Simulation summary

Formula	Symmetry	Functional	Result
Sc8InGa2	Immm	DFT-r2SCAN	magnetic moment per atom 0.00 Bohr magnetons per atom
TlIn2UI6	R3	r2SCAN+U	VBM offset between the two spin channels 0.55 eV; conduction band edge splitting ΔEc between spin channels 0.38 eV